Computed values

[HSE] orthorhombic Sr2Rh5Zn5 [Pmmm, No. 47], V_Rh (q = 0) defect (next to 3 Rh and 5 Zn), 24-atom simulation cell, with respect to the elemental phases (remark: doubtful: it includes the strain energy of another functional's geometry): defect formation enthalpy ΔHf = 1.48 eV
[HISS+SOC] MgIrZn, (110) slab, ~9 Å thick, outermost Mg replaced by In: calculated E_gap = 0.00 eV
[r²SCAN] WMnNi2 [I4/mmm], (100) surface, 3.5 Å film (remark: doubtful: it includes the strain energy of another functional's geometry): surface energy = 2.43 J/m²
[GGA-PBEsol] orthorhombic Cd2HgTe3 [Imm2, No. 44], (100) facet, slab thickness = 9.2 Å: calculated E_gap = 1.13 eV
[GGA-PBEsol] MnBi2GeS6 [R3], neutral S vacancy (2-fold site), 30-atom cell, from the pure elements (remark: not the ground state): defect formation enthalpy ΔHf = 1.24 eV
[GGA-PBEsol] tetragonal YZn6Ga2 [P4/mmm, No. 123], Ga_Y (q = 0) defect, 36-atom simulation cell, with respect to the elemental phases: defect formation enthalpy ΔHf = 3.17 eV
[SevenNet-l3i5 (machine-learned potential)] trigonal NaLiTeF6 [P312, No. 149]: E_f = -2.45 eV atom⁻¹
[PBEsol+DMFT] tetragonal LaFeIn5 [P4/mmm, No. 123], Mg_In defect (12-fold site), 1-in-20 replacement (remark: not the ground state): largest persistent d-electron local moment in the paramagnet = 1.653 μB, maximum instantaneous local moment of a d shell = 2.237 μB
[r2SCAN+rVV10] tetragonal Pt2CuAl [P4/mmm, No. 123], Ni_Cu defect, 1-in-8 replacement: substitutional energy = 0.18 eV
[HSE] monoclinic RbMn3Cr2S8 [C2/m, No. 12] (remark: doubtful: the run may have ended in a false, metastable or unconverged electronic or spin state): net magnetization = 1.00 μB/atom
[HSE] rhombohedral TaNbC2 [R3m, No. 160]: mean density of states in a window of roughly ±0.2 eV centred on EF = 0.049 states/eV per atom
[r²SCAN] trigonal Mg3Y2Au4 [P-3m1, No. 164]: mean density of states in a window of roughly ±0.2 eV centred on EF = 0.521 states/eV per atom
[DFT-LDA] tetragonal YCuOSe [P4/nmm, No. 129] (remark: doubtful: it includes the strain energy of another functional's geometry): E_f = -2.16 eV atom⁻¹
[DFT-LDA] hexagonal Ru4Rh3 [P6_3/m, No. 176], (0001) facet, slab thickness = 6.4 Å: work function φ = 5.26 eV
[HSE] monoclinic FePd2Ni6 [C2/m, No. 12], (001) facet, slab thickness = 10.8 Å (remark: doubtful: the run may have ended in a false, metastable or unconverged electronic or spin state): mean density of states in a window of roughly ±0.2 eV centred on EF = 0.261 states/eV per atom, degree of spin polarisation around EF = -21.19 %, highest spin moment of any atom = 3.563 μB
[HSE] monoclinic Mn3Co7Pt2 [Pm, No. 6], Ni_Co defect (site 2 of 4), 1-in-14 replacement (remark: doubtful: the cell isn't fully relaxed): mean density of states in a window of roughly ±0.4 eV centred on EF = 0.250 states/eV per atom, degree of spin polarisation around EF = -19.94 %, total magnetization of the cell = 52.75 μB, highest spin moment of any atom = 4.163 μB
[r2SCAN+SOC] monoclinic Ti4Ta3NbC8 [C2/m, No. 12]: mean density of states in a window of roughly ±0.4 eV centred on EF = 0.290 states/eV per atom
[WC] RhCoAl2 [Fm-3m]: mean density of states in a window of roughly ±0.2 eV centred on EF = 0.400 states/eV per atom, average Fermi velocity = 3.787 10⁵ m/s
[r²SCAN] trigonal SrCoAsO6 [P312, No. 149], (11-20) facet, slab thickness = 9.7 Å: ionisation energy = 7.13 eV
[HSE] MoRuAl [I4mm], (110) surface, 6.2 Å film: calculated E_gap = 0.00 eV
[r²SCAN] orthorhombic RuPt4NiGe4 [Amm2, No. 38], V_Ge (q = 0) defect (next to 6 Pt and 1 Ru), supercell size: 30 atoms: mean outward NN displacement Δr around the defect = -0.059 Å, maximum displacement of a host atom from its unrelaxed position = 0.135 Å
[GGA-PBEsol] monoclinic CuAlSTe [Cc, No. 9], (010) facet, slab thickness = 4.0 Å: calculated Eg (direct) = 2.139 eV
[HSE] SrPdAuAs2, (100) slab, roughly 9 angstroms thick, using the ordered phase's crystallographic axes, outermost gold atoms replaced by silver: work function φ = 4.07 eV
[HSE] rhombohedral CsLi2BiBr6 [R-3, No. 148], (11-20) facet, slab thickness = 3.5 Å: surface energy = 0.18 J/m²
[r²SCAN] monoclinic SnSi3 [Pm, No. 6], V_Si (q = 0) defect (site 2 of 9), supercell size: 24 atoms: mean density of states in a window of roughly ±0.4 eV centred on EF = 0.178 states/eV per atom
[rev-vdW-DF2] rhombohedral SbAs3P12 [R3m, No. 160]: ρ = 3.644 g/cc, ⟨dNN⟩ = 2.365 Å, a-axis length = 6.997 Å, c-axis length = 23.16 Å, avg. distance from As to its 3 NNs = 2.388 Å, avg. distance from Sb to its 3 NNs = 2.547 Å
[r2SCAN+D3(BJ)] 3R-MoS2, As_S defect (site 1 of 2), x_As = 12.5%: a-axis length = 3.208 Å, c-axis length = 17.77 Å, mean dopant–neighbour distance over the 3 closest atoms = 2.523 Å, volumetric strain based on volume per atom = -1.428 %
[DFT-LDA] Ga8Se3S5 [P1], As substituting for Se (site 1 of 3), 1 in 6: calculated widest band gap in the vicinity of the Fermi level = 0.715 eV, calculated E_LUMO − E_HOMO = 0.000 eV
[HSE] HgPb2Br4 [C2/m], neutral Br-on-Hg antisite, 35-atom cell: calculated widest band gap in the vicinity of the Fermi level = 2.534 eV, calculated E_LUMO − E_HOMO = 0.000 eV
[GGA-PBEsol] tetragonal VPt6Pd [P4/mmm, No. 123], neutral vanadium-on-Pd antisite, supercell size: 32 atoms: mean density of states in a window of roughly ±0.4 eV centred on EF = 1.053 states/eV per atom, degree of spin polarisation around EF = 1.97 %
[HSE] Rb2PdHg2Cl8 [C2/m], neutral Hg vacancy, 26-atom cell, from the pure elements: defect formation enthalpy ΔHf = 2.05 eV
[HSE] tetragonal Nb14VPt [P4/mmm, No. 123], Ti_Nb defect (site 1 of 5), 1-in-28 replacement: substitutional energy = 0.12 eV